Simulation summary

r2SCAN predicts that BaGe(AsO4)2 [C2/m] has a formation energy per atom of -1.89 eV atom⁻¹. r²SCAN+rVV10 predicts that Zr$_{3}$NiN [Cmcm] has a formation energy per atom of -1.08 eV atom⁻¹. r2SCAN predicts that Cs2SnBiAs [Ima2] has a formation energy per atom of -0.50 eV atom⁻¹. r²SCAN+rVV10 predicts that TbOI [P4/nmm] has a formation energy per atom of -3.08 eV atom⁻¹. PBEsol predicts that NaAgIn$_{5}$ [P4/mmm] has a formation energy per atom of -0.06 eV atom⁻¹. vdW-DF3-opt2 predicts that Th$_{4}$Be$_{3}$C$_{5}$ [Pmm2] has a formation energy per atom of -0.29 eV atom⁻¹. HSE06 predicts that Sc$_{2}$Se$_{3}$ [Fddd] has a formation energy per atom of -1.94 eV atom⁻¹. r2SCAN gives Pb$_{2}$PoO$_{3}$(TeO$_{3}$) [P2$_{1}$] a formation energy per atom of -1.16 eV atom⁻¹.